First-principles data

PBEsol+DMFT gives MgMnSn2O6 in R3 a largest lasting moment of a d shell in the paramagnet of 4.854 μB and a largest instantaneous moment of a d shell of 4.869 μB. PBEsol+DMFT gives Rh3Ni4 in C2/m a largest lasting moment of a d shell in the paramagnet of 0.239 μB, a largest instantaneous moment of a d shell of 1.272 μB and a mass enhancement of the quasiparticles of 1.623. PBEsol+DMFT predicts that full-Heusler TiRu2Ga has a largest lasting moment of a d shell in the paramagnet of 0.112 μB, a largest instantaneous moment of a d shell of 1.510 μB and a mass enhancement of the quasiparticles of 1.155. PBEsol+DMFT gives CsCl-type CoGa (+1.2% [001] uniaxial strain) a largest lasting moment of a d shell in the paramagnet of 0.214 μB, a largest instantaneous moment of a d shell of 1.373 μB and a mass enhancement of the quasiparticles of 1.522. PBEsol+DMFT predicts that Ru3Rh2NiAl2 in P4/mmm has a largest lasting moment of a d shell in the paramagnet of 0.180 μB, a largest instantaneous moment of a d shell of 1.633 μB and a mass enhancement of the quasiparticles of 1.225. PBEsol+DMFT gives CrFe6Ge6 in P6/mmm a largest lasting moment of a d shell in the paramagnet of 3.981 μB and a largest instantaneous moment of a d shell of 4.128 μB. PBEsol+DMFT predicts that Ta4VW5 in P4/mmm has a largest lasting moment of a d shell in the paramagnet of 0.138 μB, a largest instantaneous moment of a d shell of 1.787 μB and a mass enhancement of the quasiparticles of 1.033. PBEsol+DMFT gives MgCdCo2O4 in Cmmm a largest lasting moment of a d shell in the paramagnet of 2.891 μB and a largest instantaneous moment of a d shell of 2.910 μB. PBEsol+DMFT gives Ru3Te4 in R-3m a largest lasting moment of a d shell in the paramagnet of 0.170 μB, a largest instantaneous moment of a d shell of 1.564 μB and a mass enhancement of the quasiparticles of 1.174. PBEsol+DMFT predicts that Ir3Fe in Cmcm (under biaxial strain of -1% in the (001) plane) has a largest lasting moment of a d shell in the paramagnet of 0.905 μB, a largest instantaneous moment of a d shell of 2.062 μB and a mass enhancement of the quasiparticles of 1.446. PBEsol+DMFT predicts that MnTiCl6 in R-3 has a largest lasting moment of a d shell in the paramagnet of 4.833 μB and a largest instantaneous moment of a d shell of 4.850 μB. PBEsol+DMFT gives CaRhO in P4_2/mmc a largest lasting moment of a d shell in the paramagnet of 0.261 μB, a largest instantaneous moment of a d shell of 1.158 μB and a mass enhancement of the quasiparticles of 1.371. PBEsol+DMFT predicts that HgCoC4N4Se4 in I-4 has a largest lasting moment of a d shell in the paramagnet of 2.691 μB and a largest instantaneous moment of a d shell of 2.767 μB. PBEsol+DMFT predicts that Li2LaRuO6 in Fm-3m has a largest lasting moment of a d shell in the paramagnet of 0.436 μB, a largest instantaneous moment of a d shell of 1.751 μB and a mass enhancement of the quasiparticles of 1.231. PBEsol+DMFT predicts that In6MoO12 in R-3 has a largest lasting moment of a d shell in the paramagnet of 0.000 μB and a largest instantaneous moment of a d shell of 1.550 μB. PBEsol+DMFT predicts that Fe3CoPt2 in P2/m has a largest lasting moment of a d shell in the paramagnet of 2.422 μB and a largest instantaneous moment of a d shell of 2.710 μB.